r²SCAN predicts that Cl on O's site in amorphous In-Ga-Zn oxide (In:Ga:Zn = 1:3:6) (at an O site originally bonded to Ga at 1.84 Å, Zn at 1.99 Å, Zn at 2.01 Å, Zn at 2.07 Å) (remark: a learned potential made the glass; not checked against measurements; one site in one model; in a larger cell the conduction band may take its electrons) has a charge-state transition level (1-/1+) under the CBM of -0.82 eV.

r2SCAN+rVV10 gives OH substituting for Te in freestanding monolayer 2H-MoTe₂ (remark: the same atoms are lower as another defect; a lower bound, as the guest's own compounds aren't counted; not checked against measurements) a zero-charge formation energy under molybdenum-rich conditions, with oxygen from O₂ gas and hydrogen from H₂ gas of -1.45 eV and a zero-charge formation energy under tellurium-rich conditions, with oxygen from O₂ gas and hydrogen from H₂ gas of -1.12 eV.